Task: estimate the B2GP-PLYP-D3(BJ)//ωB97X-D3(BJ) result for the gas-phase electron-impact dissociative ionization Rh(CO)4 + e⁻ → CO⁺ + Rh(CO)3 + 2e⁻ (remark: not checked against measurements).
Answer: thermochemical threshold at 0 K 15.07 eV

Task: estimate the B2GP-PLYP-D3(BJ)//ωB97X-D3(BJ) result for the gas-phase dissociative electron attachment e⁻ + Al(dmae) → Al + dmae⁻ (dmae: 2-dimethylaminoethoxo) (remark: not checked against measurements).
Answer: thermochemical threshold at 0 K 3.56 eV

Task: estimate the B2GP-PLYP-D3(BJ)//ωB97X-D3(BJ) result for the gas-phase dissociative ionization e⁻ + Zr(NH2)(NMe2) → Zr(NMe2)⁺ (rearranged) + NH2 + 2 e⁻ (remark: not checked against measurements; a ground state's spin is unsure).
Answer: thermochemical threshold at 0 K 9.90 eV

Task: estimate the PBE0-D3(BJ)//ωB97X-D3(BJ) result for the gas-phase dissociative ionization e⁻ + ZnH(NHtBu) → ZnH⁺ + NHtBu + 2 e⁻ (remark: not checked against measurements).
Answer: thermochemical threshold at 0 K 11.13 eV

Q: What does ωB97M-V//ωB97X-D3(BJ) give for the gas-phase dissociative electron attachment e⁻ + SiMe3(iBu) → SiMe2(iBu)⁻ + CH3 (remark: not checked against measurements)?
A: The thermochemical threshold at 0 K is 2.98 eV.

Q: What does r2SCAN-D4//ωB97X-D3(BJ) give for the gas-phase electron-impact dissociative ionization Ni(CO)2(N2) + e⁻ → CO⁺ + Ni(CO)(N2) + 2e⁻ (remark: not checked against measurements)?
A: The thermochemical threshold at 0 K is 15.53 eV.

Task: estimate the B2GP-PLYP-D3(BJ)//ωB97X-D3(BJ) result for the gas-phase dissociative ionization e⁻ + In(vinyl)3 → In(vinyl)2⁺ + C2H3 + 2 e⁻ (remark: not checked against measurements).
Answer: thermochemical threshold at 0 K 8.99 eV

Task: estimate the B2GP-PLYP-D3(BJ)//ωB97X-D3(BJ) result for dissociative electron attachment to gas-phase MoBr(CO)3 producing MoBr(CO)2⁻ and CO (remark: not checked against measurements).
Answer: thermochemical threshold at 0 K -0.61 eV

Q: What does CCSD(T)//ωB97X-D3(BJ) give for dissociative electron attachment to gas-phase AsCl3 yielding Cl⁻ and AsCl2 (remark: not checked against measurements)?
A: The thermochemical threshold at 0 K is -0.40 eV.

Task: estimate the PBE0-D3(BJ)//ωB97X-D3(BJ) result for the gas-phase ion-pair formation e⁻ + GaH2(OtBu) → GaH2⁻ + OtBu⁺ (rearranged) + e⁻ (remark: not checked against measurements).
Answer: thermochemical threshold at 0 K 8.67 eV

Task: estimate the PBE0-D3(BJ)//ωB97X-D3(BJ) result for the dissociative (e,2e) reaction of gas-phase WF3 leading to neutral WF2 and the F⁺ ion (remark: not checked against measurements; a ground state's spin is unsure).
Answer: thermochemical threshold at 0 K 22.85 eV

Task: estimate the B2GP-PLYP-D3(BJ)//ωB97X-D3(BJ) result for the gas-phase ion-pair formation e⁻ + AlPhCl2 → AlCl2⁻ + Ph⁺ + e⁻ (remark: not checked against measurements).
Answer: thermochemical threshold at 0 K 9.99 eV